First-principles data

ordered Zr0.75Ti0.25O2 (I-42m) / r2SCAN (remark: elastically unstable) / elastic constant (C11) 405 GPa / elastic constant (C12) 169 GPa / elastic constant (C13) 95.8 GPa / elastic constant (C33) 312 GPa / elastic constant (C44) 20.9 GPa / elastic constant (C66) -5.2 GPa
BaH2SiP4O14 (P-1) / r2SCAN / elastic constant (C45) 0.9 GPa / elastic constant (C46) -3.8 GPa / elastic constant (C56) 1.7 GPa
C14H8N2O6U (P-1) / r2SCAN+rVV10 / elastic constant (C45) -32.5 GPa / elastic constant (C46) -22.1 GPa / elastic constant (C56) 16.6 GPa
FeS2O6 (P-1) / r2SCAN+U / elastic constant (C11) 109 GPa / elastic constant (C12) 17.3 GPa / elastic constant (C13) 22.4 GPa / elastic constant (C22) 79.8 GPa / elastic constant (C23) 8.8 GPa / elastic constant (C33) 53.7 GPa